With harmonic transition-state theory on rev-vdW-DF2, we obtain for the elementary step MoOCl$_{4}$* → MoCl$_{4}$* + O* on Si-covered Mo(321) with 5.4 preadsorbed Si atoms per nm² (lateral cell area: 1.11 nm²) (remark: this method missed its lab check on clean surfaces' barriers; the barrier may be too high, as the path starts above the reactants' lowest state; may be too fast, as any rise to the separated fragments isn't counted; further bonds break past the saddle) a log10 of the reactive sticking coefficient at 300 °C of 0.0.
With harmonic transition-state theory on optB88-vdW//rev-vdW-DF2, we obtain for the reaction (CH3)2NNH2* → N(CH3)2* + NH2* on Ru(0001) precovered with 1.3 hfac per nm² (1.59 nm² cell, hfac: hexafluoroacetylacetonate) (remark: the same calculation in rev-vdW-DF2 missed its lab check on clean surfaces' barriers; any barrier to entering the layer is left out; may be too fast, as any rise to the separated fragments isn't counted) a log10 of the unblocked reaction probability per gas-surface encounter at 300 °C (no blocking by the layer) of 0.0.
With harmonic transition-state theory on RPBE//rev-vdW-DF2, we obtain for the reaction Ir(acac)3* → Ir(CH3C(O)CC(CH3)O)(acac)2* + H* on Ir(111) precovered with 15.5 Zn per nm² (1.61 nm² cell, acac: acetylacetonate) (remark: the barrier may be too high, as the path starts above the reactants' lowest state; may be too fast, as any rise to the separated fragments isn't counted) a log10 of the reactive sticking coefficient at 300 °C of -49.0.
Calculations on HCOOH* → COOH* + H* on Rh(211) already carrying 9.4 × 10¹⁴ CO/cm² (lateral cell area: 1.07 nm²) with harmonic transition-state theory on RPBE//rev-vdW-DF2 (remark: the barrier may be too high, as the path starts above the reactants' lowest state; any barrier to entering the layer is left out) yield a log10 of the unblocked reaction probability per gas-surface encounter at 300 °C (no blocking by the layer) of -17.5.